DFT results

When the reaction Si-Si + H2 → Si-H + H-Si of one molecule with one Si-Si bond in amorphous SiOₓ with x = 1.5 (modelled as Si44O66) (at one 2.41 Å bond picked as typical, with the attacked Si bonded to 4 Si, and the leaving Si to 2 O and 2 Si at angles of 102°, 110° and 118° to the bond) is calculated with transition-state theory on r²SCAN+rVV10 (remark: not checked against measurements; the glass is a bond-switching model; other bonds change too; may be several orders of magnitude too high; no tunnelling or back reaction), the log10 rate coefficient (s⁻¹, molecule already at the bond, 25 °C) is -29.2 and the log10 of the reaction rate per bond in s⁻¹ at 25 °C, in equilibrium with the gas at 1 bar is -30.8. We ran LC-ωPBE-D3(BJ)/SMD//B3LYP-D4 on HF₂⁻-mediated Ge–Si bond scission in the SiGe model cluster GeH₂F-SiH₃ in water (microsolvated by 3 extra waters, 1 mol/L etchant, direct reaction without forming an adduct, not the most favorable path found) (remark: this method missed its lab check; ωB97M-V's barriers for Ge and SiGe are far above those from measured etch rates) and found that its ΔG‡(25 °C, largest rise from reactants or any earlier minimum) is 167.0 kJ/mol.